First-principles data

r2SCAN, for one domain at 0 K predicts that cubic lithium bromide in F-43m, No. 216 has an absolute c-axis piezoelectric strain coefficient d33 of 0.0 pC/N.